DFT results

* In3Se [R-3m]: SevenNet-0 (machine-learned potential) (remark: doubtful) energy relative to the Imm2 structure 33.49 meV/atom